Computed values

| Formula | System | Theory | Remark | ΔE_B(O 1s, initial state) with respect to the pristine-film O average [eV] | Initial-state oxygen 1s core-electron binding energy minus that of the same atom without the defect [eV] |
|---|---|---|---|---|---|
| InGaZnO₄ with an amorphous structure | O atom (bonded to 2 In, 1 Ga and 1 Zn; 3.55 Å from the defect) at an O vacancy holding one H (charge +1; as H on metal; the missing O was bonded to 1 In and 3 Ga; nearest metals Ga at 2.0 Å, Ga at 2.3 Å, Ga at 2.4 Å, In at 2.5 Å and Ga at 3.7 Å) | r²SCAN | not checked against measurements; a learned potential made the glass; without the cell's charged background, about 0.2 eV higher per unit of positive charge; with the core hole its sign may differ | -0.22 | 0.12 |